- beta-Si3N4 [P63/m], B on Si's site next to O on N's site, charge -1, spin 1/2, on the N site with 3 Si at a mean 1.74 Å, about C1 symmetry, nucleus: Si with 4 N at 1.71 to 1.74 Å, 4.56 Å from the atom with the most spin: DFT-HSE06 (remark: this charge is never the stable one) net spin on the atom (in its Voronoi cell) 0.013 electrons, net s spin on the atom (in its PAW sphere) 0.005 electrons, net p spin on the atom (in its PAW sphere) 0.006 electrons, net d spin on the atom (in its PAW sphere) 0.001 electrons
- diamond cubic silicon, Cr at an interstitial site (Cr_i), charge +1, spin 5/2, about Td symmetry, nucleus: Si with 4 Si at 2.35 to 2.36 Å, 5.95 Å from the atom with the most spin, mean of 12 alike: DD-PBE0 on HSE06 geometries net spin on the atom (in its Voronoi cell) 0.007 electrons
- 4H-SiC [P63mc], Al on Si's site, 4H polytype, charge 0, spin 1/2, on the hexagonal site of Si, about C1 symmetry, nucleus: Si with 4 C at 1.86 to 1.90 Å, 4.83 Å from the atom with the most spin: DD-PBE0 on HSE06 geometries (remark: the cell is far too small for this state; sensitive to the k-mesh) net spin on the atom (in its Voronoi cell) 0.005 electrons
- m-hafnium oxide, W at an interstitial site (W_i), charge +1, spin 1/2, about C1 symmetry, nucleus: Hf with 7 O at 2.04 to 2.26 Å, 4.94 Å from the atom with the most spin: PBEsol on HSE06 geometries net spin on the atom (in its Voronoi cell) 0.009 electrons
- alpha-quartz SiO2 [P3221], Ir on Si's site, charge -3, spin 1, about C1 symmetry, nucleus: Ir with 4 O at 1.91 to 2.18 Å and 1 Si at 2.23 Å, part of the defect and with the most spin: DFT-HSE06 (remark: the ground state is unsure) net spin on the atom (in its Voronoi cell) 1.490 electrons, net s spin on the atom (in its PAW sphere) 0.265 electrons, net p spin on the atom (in its PAW sphere) 0.013 electrons, net d spin on the atom (in its PAW sphere) 1.326 electrons, net f spin on the atom (in its PAW sphere) 0.001 electrons
- hafnon (hafnium silicate), P dopant on a Si site (PSi), charge -2, spin 1/2, about C1 symmetry, nucleus: P with 3 O at 1.66 to 1.80 Å and 1 Si at 2.44 Å, part of the defect and with the most spin: DD-PBE0 on HSE06 geometries (remark: this charge is never the stable one) net spin on the atom (in its Voronoi cell) 0.515 electrons
- Si2N2O [Cmc21], vacancy of N next to interstitial H, charge +1, spin 1/2, about C1 symmetry, nucleus: Si with 1 O at 1.60 Å and 2 N at 1.69 to 1.71 Å, with the most spin: DD-PBE0 on HSE06 geometries (remark: this charge is never the stable one) net spin on the atom (in its Voronoi cell) 0.258 electrons
- zinc-blende SiGe [F-43m], interstitial B, an ordered alloy, charge 0, spin 1/2, about Cs symmetry, nucleus: Si with 4 Ge at 2.37 to 2.40 Å, 5.5 Å from the atom with the most spin, mean of 2 alike: r2SCAN on HSE06 geometries (remark: this charge is never the stable one) net spin on the atom (in its Voronoi cell) 0.015 electrons